{"compound": "Ba7Ta6O21", "space_group": "C2/m", "method": "r²SCAN", "formation energy [eV/atom]": -3.2}
{"compound": "ScTi2N3", "space_group": "P4/nmm", "method": "r²SCAN", "formation energy [eV/atom]": -2.0}
{"compound": "Cu2TaPtTe4", "space_group": "Fmm2", "method": "r²SCAN+rVV10", "formation energy [eV/atom]": -0.1}
{"compound": "CrMoO4", "space_group": "Cmmm", "method": "r²SCAN+U", "formation energy [eV/atom]": -2.2}
{"compound": "Rb2Pd3S4", "space_group": "Fmmm", "method": "r²SCAN", "formation energy [eV/atom]": -0.9}
{"compound": "CsLa7As4Te2Se", "space_group": "I-4m2", "method": "r²SCAN+rVV10", "formation energy [eV/atom]": -1.8}
{"compound": "SrCu2SnSe4", "space_group": "Ama2", "method": "HSEsol", "formation energy [eV/atom]": -0.9}
{"compound": "CuAl3Si2O10", "space_group": "Pca2_1", "system": "spin-restricted", "method": "r²SCAN", "formation energy [eV/atom]": -2.7}
{"compound": "AcGaO3", "space_group": "R-3c", "method": "HSE", "formation energy [eV/atom]": -2.8}
{"compound": "CsTlTe", "space_group": "Pnma", "method": "r²SCAN", "formation energy [eV/atom]": -0.9}
{"compound": "KCa11Sb6", "space_group": "I4/mmm", "method": "r²SCAN+rVV10", "formation energy [eV/atom]": -1.0}
{"compound": "Sc3IrIn5", "space_group": "P-62m", "method": "r²SCAN", "formation energy [eV/atom]": -0.6}